We ran r²SCAN+rVV10 on SiMe3(NEt2) adsorbed on α-cristobalite SiO2(101) with 2.4 OSiMe3 and 2.4 OH per nm² (0.61 intact molecules per nm²) (remark: one of several forms of this termination) and found that its shortest nonbonded distance from adsorbate N to surface H is 2.42 Å.